DFT results

1. trigonal HfTi2SiC4 (space group P3m1, No. 156): PET-OMat-S+D3(BJ) (machine-learned potential) volume 12.9 Å³ per atom
2. tetragonal TiPtAuCu (space group I-4m2, No. 119): r²SCAN volume 14.8 Å³ per atom